Calculated properties

At the DFT-PBEsol level, rhombohedral InFe3O6 (indium iron oxide) in R3 shows a hole effective mass (harmonic mean over directions) of 1.846 m_0 and a max. atomic spin moment ms of 3.749 μB.
At the DFT-PBEsol level, orthorhombic Pb2ZrHfO6 (lead zirconium hafnium oxide) in Pmm2 (remark: doubtful) shows a hole effective mass (harmonic mean over directions) of 0.566 m_0.
At the DFT-PBE level, Mg2GeSiO6 in R3 (+1% biaxial strain in the (0001) plane, other dimensions held) shows a hole effective mass (harmonic mean over directions) of 2.374 m_0.
At the GLLB-SC level, rhombohedral BiAlO3 (bismuth aluminum oxide) in R3m (ε_biax = +1.5% in the (0001) plane, all other strains zero) shows a hole effective mass (harmonic mean over directions) of 1.712 m_0.
According to DFT (r2SCAN), Al3GaSe6 in R3 has a hole effective mass (harmonic mean over directions) of 0.502 m_0.
According to PW91, Al4AsPSb2 in P1 (remark: doubtful) has a hole effective mass (harmonic mean over directions) of 0.368 m_0.
At the WC level, tetragonal ScInN2 (scandium indium nitride) in P4/mmm (+1.5% [001] uniaxial strain) shows a hole effective mass (harmonic mean over directions) of 0.510 m_0.
According to DFT (r2SCAN), LiBiI4 in Imma (+1% biaxial strain in the (001) plane, other dimensions held) has a hole effective mass (harmonic mean over directions) of 0.826 m_0, an E_strain of 0.519 meV/atom and an average in-plane stress (tensile positive) of 0.258 GPa.
At the DFT-PBEsol level, orthorhombic HfZrGe2O8 in Amm2 (fixed HfZrTi2O8 cell) shows a hole effective mass (harmonic mean over directions) of 2.067 m_0.
At the DFT-PBE level, rhombohedral NaLiTaNbO6 in R3 ((0001) plane strained biaxially by +1.2%) shows a hole effective mass (harmonic mean over directions) of 3.402 m_0, an E_strain of 1.777 meV/atom and an average in-plane stress (tensile positive) of 2.293 GPa.
According to PBE+D3(BJ), an ultrathin sheet of magnesium iodide has a hole effective mass (harmonic mean over directions) of 0.831 m_0.
At the DFT (r2SCAN) level, orthorhombic GaAlPSb in Pmm2 shows a hole effective mass (harmonic mean over directions) of 0.195 m_0, a Voigt–Reuss–Hill shear modulus of 41.78 GPa, a Young's modulus (Voigt–Reuss–Hill average) of 104.1 GPa, a Poisson's ratio (Hill) of 0.246 and an estimated Vickers hardness (empirical correlation) of 6.308 GPa.
According to DFT (r2SCAN), orthorhombic CaPbSn2O6 (calcium lead tin oxide) in Pmm2 (remark: doubtful) has a hole effective mass (harmonic mean over directions) of 1.930 m_0.
At the DFT-PBEsol level, rhombohedral NaICl2 in R-3m shows a hole effective mass (harmonic mean over directions) of 1.444 m_0.
According to PBEsol+D3(BJ), In2Al2As3Sb in Pm (remark: doubtful) has a hole effective mass (harmonic mean over directions) of 0.117 m_0.
At the DFT-PBE level, orthorhombic Ge3SiO8 in Cmmm shows a hole effective mass (harmonic mean over directions) of 1.342 m_0.
At the DFT (r2SCAN) level, elpasolite (dipotassium sodium hexafluoroaluminate) ((111) plane strained biaxially by +2%) (remark: doubtful) shows a hole effective mass (harmonic mean over directions) of 3.866 m_0.
At the DFT-PBEsol level, tetragonal Na2TaNbO6 (sodium tantalum niobium oxide) in P4/mmm (remark: doubtful) shows a hole effective mass (harmonic mean over directions) of 1.633 m_0.
According to DFT-PBEsol, MgPbO2 in Amm2 (-1% biaxial strain in the (010) plane) has a hole effective mass (harmonic mean over directions) of 0.675 m_0, an E_strain of 2.244 meV/atom and an average in-plane stress (tensile positive) of -2.244 GPa.
According to TASK, Ga4PAs3 in P3m1 (at 1.5 GPa) has a hole effective mass (harmonic mean over directions) of 0.206 m_0.
At the r²SCAN+D3(BJ) level, Ga2BN3 in R3 shows a hole effective mass (harmonic mean over directions) of 0.604 m_0.
According to PBE+D3(BJ), monoclinic HfZrS4 (hafnium zirconium sulfide) in C2/m ((100) plane strained biaxially by -1%) has a hole effective mass (harmonic mean over directions) of 0.619 m_0, an E_strain of 2.419 meV/atom and an average in-plane stress (tensile positive) of -1.721 GPa.
At the GLLB-SC level, trigonal CdZn3S2Se2 in P3m1 (ε_biax = -3.6% in the (0001) plane, all other strains zero) shows a hole effective mass (harmonic mean over directions) of 0.431 m_0.
According to DFT-PBEsol, orthorhombic Sr2ScTaO6 (strontium scandium tantalum oxide) in Amm2 (remark: doubtful) has a hole effective mass (harmonic mean over directions) of 1.436 m_0.
Experiment gives CdS (P63mc) a hole mass of 0.8 m_e (300 K). At the PW91 level, wurtzite cadmium sulphide shows a hole effective mass (harmonic mean over directions) of 0.336 m_0.
According to DFT-PBEsol, orthorhombic Li2PdSe2 (lithium palladium selenide) in Immm (remark: doubtful: the gap is so narrow that the bands may be inverted) has a hole effective mass (harmonic mean over directions) of 0.716 m_0.
At the DFT-PBE level, monoclinic Li4Cl3Br in C2/m ((010) plane strained biaxially by +1.2%) (remark: doubtful) shows a hole effective mass (harmonic mean over directions) of 1.087 m_0.
At the mBJ level, orthorhombic YScIn2N4 (yttrium scandium indium nitride) in Pmm2 (+1.6% strain along [100], no Poisson relaxation) (remark: doubtful) shows a hole effective mass (harmonic mean over directions) of 0.784 m_0.
According to PBEsol+D3(BJ), monoclinic Cd6S3Se2Te in Cm has a hole effective mass (harmonic mean over directions) of 0.202 m_0.
At the RPBE level, monoclinic Na2GaAlO4 (sodium gallium aluminum oxide) in C2/m (remark: doubtful) shows a hole effective mass (harmonic mean over directions) of 1.528 m_0.
At the GLLB-SC level, orthorhombic Ga3AlPAs3 in Amm2 (+1.6% [010] uniaxial strain) shows a hole effective mass (harmonic mean over directions) of 0.163 m_0.
According to AM05, GaBO2S in Ima2 has a hole effective mass (harmonic mean over directions) of 3.178 m_0.